Within HSE06, Cs3InGa8 [#119] is found to have a calculated minimum direct band gap of 0.76 eV and a calculated E_g (with SOC) of 0.54 eV. Within r2SCAN, ZrNb3Ru4 [#47] is found to have a ħω_p of 5.09 eV, a root-mean-square Fermi velocity of 3.95 ×10⁵ m/s, a ρ_0 × λ of 8.41 ×10⁻¹⁶ Ω m², a plasma frequency along the direction where it is lowest of 4.27 eV, a maximum plasma frequency of 5.53 eV and an electrical resistivity times electron mean free path (ρ·λ) for transport along the best axis of 7.21 ×10⁻¹⁶ Ω m².